DFT results

[r2SCAN+rVV10] Cs₂Se in Pnma: electron effective mass = 0.31 m_e
[DFT-r2SCAN] Cu₃S₂Se₂V in Cmm2: electron effective mass = 2.14 m_e
[DFT-r2SCAN] Na₃S₃Sb in R3m: electron effective mass = 0.67 m_e
[r2SCAN+rVV10] BaCuP₃Si₂ in P2₁/m: electron effective mass = 0.37 m_e
[r2SCAN+rVV10] NiO2 in R-3m: electron effective mass = 0.96 m_e
[r2SCAN+D4] α-INZr in Pmmn: electron effective mass = 0.47 m_e
[DFT-r2SCAN] HfSe2S in P21/m: electron effective mass = 0.28 m_e
[DFT-r2SCAN] AgCa₂NaSb₂ in Pmn2₁: electron effective mass = 0.37 m_e
[r2SCAN+rVV10] GeBr·H2O in Cm: electron effective mass = 0.05 m_e
[DFT-r2SCAN] BaO₃Te in P2₁/m: electron effective mass = 2.21 m_e
[DFT-r2SCAN] Ga₂P₂Sr in P6₃/mmc: electron effective mass = 0.34 m_e
[r2SCAN+rVV10] Ag₂CdI₂Te in Imm2: electron effective mass = 0.17 m_e
[r2SCAN+rVV10] K5Te3 in I4/m: electron effective mass = 0.24 m_e
[DFT-r2SCAN] Hg₄Mg₆P₁₀Sr₅ in C2/m: electron effective mass = 0.35 m_e
[DFT-r2SCAN] LuInGa2O6 in Pna21: electron effective mass = 0.31 m_e
[DFT-r2SCAN] FeKSe₂ in C2/m: electron effective mass = 5.51 m_e
[DFT-r2SCAN] As₂OSr₄ in I4/mmm: electron effective mass = 0.31 m_e
[r2SCAN+rVV10] BrScTe in Pmmn: electron effective mass = 1.24 m_e
[DFT-r2SCAN] Li₂NaSb in Fm3̄m: electron effective mass = 0.29 m_e
[r2SCAN+rVV10] Cu₂K₂SnTe₄ in Fmm2: electron effective mass = 0.37 m_e
[r2SCAN+rVV10] AgI in Cmcm: electron effective mass = 0.47 m_e; vs measured: AgI (phase not stated): electron mass 0.53 m_e (weighted average over directions)
[r2SCAN+rVV10] CrNaSe₂ in R3̄m: electron effective mass = 0.54 m_e
[DFT-r2SCAN] BCdLiO₃ in P6̄: electron effective mass = 0.50 m_e
[DFT-r2SCAN] In₂SeTe in R3m: electron effective mass = 0.14 m_e
[DFT-r2SCAN] FeKSSe in C2: electron effective mass = 5.04 m_e
[DFT-r2SCAN] MgZnO2 in R-3m: electron effective mass = 0.31 m_e
[r2SCAN+rVV10] BrITl₂ in Amm2: electron effective mass = 0.33 m_e
[DFT-r2SCAN] GeO₃Zn in R3̄c: electron effective mass = 0.25 m_e
[DFT-r2SCAN] O₅TeTh in Immm: electron effective mass = 0.43 m_e
[DFT-r2SCAN] SrZnInP2 in R-3m: electron effective mass = 0.23 m_e
[r2SCAN+rVV10] GaTeI in Pnnm: electron effective mass = 0.41 m_e
[DFT-r2SCAN] MgMn₂Sb₂ in P3̄m1: electron effective mass = 0.64 m_e